Within DFT (r2SCAN), the Cl interstitial (Cl_i) in zirconium disilicide (ZrSi2) (Cmcm, no. 63) (a further low-energy defect structure, host Si dislodged to an off-lattice position by Cl taking its site, 2 Zr and 7 Si around the Cl atom, which lies 0.58 Å from the closest ideal Si site) is found to have a Cl vibrational energy ħω (lowest of three modes, frozen host lattice) of 18 meV, an intermediate ħω of the three localized Cl modes in a rigid host lattice of 21 meV and a highest vibrational mode energy ħω of Cl (host atoms fixed) of 42 meV.
Within DFT (r2SCAN), Cl migration by the interstitial mechanism in HfB2 (P6/mmm) (at the highest saddle for diffusion in three dimensions, Cl next to 2 B) is found to have a lower vibrational energy ħω of Cl perpendicular to the migration path (host atoms fixed) of 70 meV and a higher vibrational energy ħω of Cl perpendicular to the migration path (host atoms fixed) of 71 meV.
Within DFT (r2SCAN), Cl trapped at a vacancy of Al in TiAlN2 (I41/amd) (Cl next to 6 N and 3 Ti and 1 Al, one Ti atom moved from its own site to a site of Al) is found to have a Cl vibrational energy ħω (lowest of three modes, frozen host lattice) of 40 meV, an intermediate ħω of the three localized Cl modes in a rigid host lattice of 42 meV and a highest vibrational mode energy ħω of Cl (host atoms fixed) of 53 meV.